DFT results

With HSE06, we obtain for neutral V_{Sn} (site 1 of 3) in Au3Ba2GeSn4 (P-4m2, #115) (30-atom host supercell) a density of states within about 0.4 eV of the Fermi level of 0.336 states/eV per atom. Calculations on neutral V_{Pt} (site 3 of 5) in CrPt14Rh (P4/mmm, #123) (32-atom host supercell) with r2SCAN yield a density of states within about 0.4 eV of the Fermi level of 1.273 states/eV per atom, a spin polarisation near the Fermi level of 16.16 % and a largest spin moment on one atom of 3.186 μB. Calculations on Ru5Al6 (C2/m) with PBEsol yield a density of states within about 0.4 eV of the Fermi level of 0.738 states/eV per atom. With r²SCAN-L, we obtain for Li substituting for Cr (14-fold site) in Cr (Pm-3n) (1 in 32) a density of states within about 0.4 eV of the Fermi level of 0.839 states/eV per atom. With PBEsol, we obtain for a neutral O vacancy in Ba2RuAlO6 (Fm-3m) (30-atom cell) (remark: not the ground state; doubtful: two programs disagree under PBEsol) a density of states within about 0.4 eV of the Fermi level of 0.300 states/eV per atom, a spin polarisation near the Fermi level of -40.05 %, a net spin moment of the cell of 8.997 μB and a largest spin moment on one atom of 1.599 μB. With r2SCAN, we obtain for Al3Nb2Pd (P63/mmc, #194) a density of states within about 0.4 eV of the Fermi level of 0.398 states/eV per atom. With r²SCAN+rVV10, we obtain for neutral Sc_{i} in Ba2IrO6Sc (Fm-3m, #225) (30-atom host supercell) a density of states within about 0.4 eV of the Fermi level of 0.181 states/eV per atom, a spin polarisation near the Fermi level of -68.88 %, a net spin moment of the cell of 2.999 μB and a largest spin moment on one atom of 0.834 μB. Calculations on Ni_{Ir} in Ir2LaTa2 (I4/mmm, #139) (with 5.56% nickel) with PBEsol yield a density of states within about 0.4 eV of the Fermi level of 0.648 states/eV per atom.